Calculated properties

Compound  Theory  Minimum atom–atom distance between film and substrate [Å]
hexagonal vanadium diboride (10-11)/hexagonal CaTa4O11(10-12) stack  r²SCAN+rVV10  1.42